DFT results

- bismuth manganese iron oxide (Bi4MnFe3O12) (P1): r²SCAN maximum on-site magnetic moment 3.75 μB, μ_0M_s 0.05 T, energy gain of the FM state over the most stable alternative spin configuration -167 meV per magnetic atom
- TiAuAl intermetallic (P63/mmc): r2SCAN+rVV10 maximum on-site magnetic moment 0.79 μB, μ_0M_s 0.00 T, absolute DOS spin polarization at E_F 0.00 %, energy gain of the FM state over the most stable alternative spin configuration -12 meV per magnetic atom
- La4Ti9Si4O30 (C2/m): r²SCAN maximum on-site magnetic moment 0.68 μB, μ_0M_s 0.00 T, absolute DOS spin polarization at E_F 0.00 %, energy gain of the FM state over the most stable alternative spin configuration -9 meV per magnetic atom
- Sr2CoO4 (I4/mmm): r²SCAN (remark: the magnetic order is undecided) maximum on-site magnetic moment 1.72 μB, μ_0M_s 0.00 T, absolute DOS spin polarization at E_F 0.00 %
- thorium carbide (Th2C) (Fd-3m): r²SCAN (remark: the magnetic order is undecided) maximum on-site magnetic moment 0.06 μB, μ_0M_s 0.09 T, absolute DOS spin polarization at E_F 21 %
- molybdenum iron boride (MoFeB) (Pnma): r²SCAN maximum on-site magnetic moment 2.15 μB, μ_0M_s 0.00 T, absolute DOS spin polarization at E_F 0.00 %, energy gain of the FM state over the most stable alternative spin configuration -56 meV per magnetic atom
- MnCu8 intermetallic (I4/mmm): r²SCAN maximum on-site magnetic moment 3.91 μB, μ_0M_s 0.00 T, absolute DOS spin polarization at E_F 0.00 %, energy gain of the FM state over the most stable alternative spin configuration -33 meV per magnetic atom
- titanium tin antimonide (Ti4SnSb) (P-6m2): r²SCAN maximum on-site magnetic moment 0.60 μB, μ_0M_s 0.11 T, absolute DOS spin polarization at E_F 49 %, energy gain of the FM state over the most stable alternative spin configuration 10 meV per magnetic atom
- CoRu intermetallic (Pmma): r²SCAN maximum on-site magnetic moment 1.68 μB, μ_0M_s 0.00 T, absolute DOS spin polarization at E_F 0.00 %, energy gain of the FM state over the most stable alternative spin configuration -28 meV per magnetic atom
- Sc8FeCu2 intermetallic (C2/m): r²SCAN maximum on-site magnetic moment 1.13 μB, μ_0M_s 0.00 T, absolute DOS spin polarization at E_F 0.00 %, energy gain of the FM state over the most stable alternative spin configuration -5 meV per magnetic atom
- Pu3O4Te (P4/mmm): r²SCAN (remark: the magnetic order is undecided) maximum on-site magnetic moment 4.11 μB, μ_0M_s 1.16 T, absolute DOS spin polarization at E_F 100 %
- strontium copper gallium oxide (Sr7Cu16GaO24) (P1): r2SCAN+U (remark: the magnetic order is undecided) maximum on-site magnetic moment 0.60 μB, μ_0M_s 0.02 T
- Y15CoO16(O2)8 (Cm): r²SCAN (remark: the magnetic order is undecided) maximum on-site magnetic moment 2.85 μB, μ_0M_s 0.08 T, energy gain of the FM state over the most stable alternative spin configuration 0.0 meV per magnetic atom
- manganese chromium oxide (Mn2CrO5) (P-1): HSE06 maximum on-site magnetic moment 3.22 μB, μ_0M_s 0.59 T
- FeCo4Ni7 intermetallic (P-1): r²SCAN maximum on-site magnetic moment 3.06 μB, μ_0M_s 1.39 T, absolute DOS spin polarization at E_F 66 %, energy gain of the FM state over the most stable alternative spin configuration 78 meV per magnetic atom
- lead tin niobium telluride (Pb7Sn8NbTe16) (Cm): r2SCANh maximum on-site magnetic moment 2.10 μB, μ_0M_s 0.03 T
- bismuth nickel oxide (Bi2NiO6) (P321): r2SCAN+rVV10 maximum on-site magnetic moment 1.52 μB, μ_0M_s 0.00 T
- calcium manganese iron oxide (Ca2MnFeO5) (Pnma): r2SCAN+U maximum on-site magnetic moment 3.67 μB, μ_0M_s 0.00 T, energy gain of the FM state over the most stable alternative spin configuration -115 meV per magnetic atom
- Th6Mn23-type Y6Fe23: r²SCAN maximum on-site magnetic moment 2.87 μB, μ_0M_s 1.43 T, absolute DOS spin polarization at E_F 9 %, energy gain of the FM state over the most stable alternative spin configuration 49 meV per magnetic atom; vs expt.: saturation moment per atom 1.49 μB (Th6Mn23 type, bulk magnetization)
- Ti5Cu3 intermetallic (P4/mmm): r²SCAN (remark: the magnetic order is undecided) maximum on-site magnetic moment 0.81 μB, μ_0M_s 0.00 T, absolute DOS spin polarization at E_F 0.00 %, energy gain of the FM state over the most stable alternative spin configuration -1 meV per magnetic atom
- lithium vanadium oxide (Li2VO3) (C2/m): r²SCAN maximum on-site magnetic moment 0.74 μB, μ_0M_s 0.00 T, energy gain of the FM state over the most stable alternative spin configuration -14 meV per magnetic atom
- EuY intermetallic (P-3m1): r²SCAN maximum on-site magnetic moment 7.38 μB, μ_0M_s 1.16 T, absolute DOS spin polarization at E_F 62 %, energy gain of the FM state over the most stable alternative spin configuration 9 meV per magnetic atom
- Hf7Ta(P2O7)8 (P1): r²SCAN (remark: the magnetic order is undecided) maximum on-site magnetic moment 0.41 μB, μ_0M_s 0.01 T, energy gain of the FM state over the most stable alternative spin configuration 0.0 meV per magnetic atom
- CaLaCrMoO6 (Pc): r²SCAN maximum on-site magnetic moment 2.25 μB, μ_0M_s 0.10 T, energy gain of the FM state over the most stable alternative spin configuration -93 meV per magnetic atom
- Ca3V2O7 (Cmc21): r²SCAN (remark: the magnetic order is undecided) maximum on-site magnetic moment 0.85 μB, μ_0M_s 0.17 T
- FeCo3Ni3 intermetallic (P63/m): r²SCAN maximum on-site magnetic moment 2.98 μB, μ_0M_s 1.57 T, absolute DOS spin polarization at E_F 53 %, energy gain of the FM state over the most stable alternative spin configuration 97 meV per magnetic atom
- chromium oxide (CrO) (P42/mmc): r²SCAN maximum on-site magnetic moment 2.77 μB, μ_0M_s 0.00 T, energy gain of the FM state over the most stable alternative spin configuration -316.7 meV per magnetic atom
- titanium vanadium nitride (Ti3VN4) (Pm-3m): r²SCAN maximum on-site magnetic moment 1.53 μB, μ_0M_s 0.00 T, absolute DOS spin polarization at E_F 0.00 %, energy gain of the FM state over the most stable alternative spin configuration -223 meV per magnetic atom
- platinum gallium tin oxide (PtGa15Sn8O32) (P1): r²SCAN (remark: the magnetic order is undecided) maximum on-site magnetic moment 0.38 μB, μ_0M_s 0.01 T, energy gain of the FM state over the most stable alternative spin configuration 0.0 meV per magnetic atom
- lepidocrocite (FeO2H) (Cmcm): r2SCAN+U maximum on-site magnetic moment 3.96 μB, μ_0M_s 0.00 T, energy gain of the FM state over the most stable alternative spin configuration -110 meV per magnetic atom; vs expt.: FeO2H (α (goethite), Pnma): ordered moment 4 μB (for Fe); FeO2H (goethite, Pnma): saturation magnetisation 0.0025 T (weak parasitic ferromagnetism, approximate)
- Ba8SrAu4RuO16 (Cm): r²SCAN (remark: the magnetic order is undecided) maximum on-site magnetic moment 1.26 μB, μ_0M_s 0.04 T
- full-Heusler Co2CrIn: r²SCAN maximum on-site magnetic moment 2.72 μB, μ_0M_s 0.00 T, absolute DOS spin polarization at E_F 0.00 %, energy gain of the FM state over the most stable alternative spin configuration -50 meV per magnetic atom; vs expt.: saturation moment per atom 0.295 μB (at 4.2 or 5 K)